r²SCAN+rVV10 predicts that Ra5SrO(O2)5 [P4/mmm, no. 123] has an energy of formation of -2.13 eV per atom.
r²SCAN+rVV10 predicts that Mn3Rh4Bi [Im-3m, no. 229] has an energy of formation of -0.34 eV per atom.
DFT (PBE) predicts that Cs2KAgTe [Cmc21] has an energy of formation of -0.53 eV per atom.
r²SCAN+U predicts that Ba4CoO5 [P4mm, no. 99] has an energy of formation of -2.50 eV per atom.